DFT results

With r2SCAN+rVV10, we obtain for the reaction W-O + HCl → W-Cl + H-O of one molecule with one W-O bond in WO₃ glass (reacted configuration for one typical 1.93 Å bond, starting first shell of attacked W: 6 O, of departing O: 2 W, starting angle at O 109°) (remark: a learned potential made the glass; its cells are open ones, with large voids; the attacked bond doesn't fully break) a Bader charge on the attacked W atom of 3.01 e, a QTAIM charge of the leaving O atom of -1.24 e, a Bader charge on the Cl atom of the molecule of -0.43 e and a Bader charge on the transferred H atom of 0.71 e.